Calculated properties

formula & symmetry & system & method & remark & result \\
\hline
diamond cubic Si & Fd-3m & interstitial Hf, charge +2, spin 1, about C3v symmetry, nucleus: Si with 4 Si at 2.33 to 2.44 Å and 1 Hf at 2.56 Å, 2.56 Å from the atom with the most spin & HSE06 & the ground state is unsure & site spin magnetisation (Voronoi-cell integration) 0.081 electrons; N$_s$↑ − N$_s$↓ in the atom's PAW sphere -0.001 electrons; net p-electron spin within the atom's projector augmented-wave sphere 0.012 electrons; d-orbital spin population in the atom's PAW sphere 0.007 electrons \\
4H-SiC & - & pair made of arsenic replacing silicon and a missing carbon atom (As$_{\mathrm{Si}}$–V$_{\mathrm{C}}$), 4H polytype, charge 0, spin 1/2, on the hexagonal site of Si and the quasi-cubic site of C, about Cs symmetry, nucleus: Si with 4 C at 1.88 to 1.89 Å, 3.05 Å from the atom with the most spin & DD-PBE0 on HSE06 geometries & - & site spin magnetisation (Voronoi-cell integration) 0.017 electrons \\
monoclinic HfO$_2$ & - & gold replacing hafnium (Au$_{\mathrm{Hf}}$), charge -2, spin 1/2, about C1 symmetry, nucleus: Au with 4 O at 2.06 to 2.23 Å, part of the defect and with the most spin & PBEsol on HSE06 geometries & - & site spin magnetisation (Voronoi-cell integration) 0.486 electrons \\